Calculated properties

## epsilon-Ti2N in P42/mnm, (001) surface, 6.0 Å film
GGA-PBE results
surface formation energy: 2.7 J m⁻²

## CdMgCl₄, 2D sheet
HSE results
electron affinity χ: 3.3 eV